Calculations on Rb₂NaMnO₄ (space group #11) with HSE06 yield a computed direct gap Eg^dir of 3.67 eV.

With r2SCAN shifted to the HSE06 gap, we obtain for Ho₂Si₂O₇ (space group #2) (remark: 4f levels left out) a direct optical absorption onset E_onset at 1 μm⁻¹ of 7.05 eV, a computed onset energy in excess of the band gap Eg of 0.57 eV, a direct optical absorption onset E_onset at 10 μm⁻¹ of 7.72 eV, a direct optical absorption coefficient α at λ = 589 nm of 0.00 per μm and a photovoltaic efficiency limit of a 0.5 μm film from direct optical transitions of 0.0 %.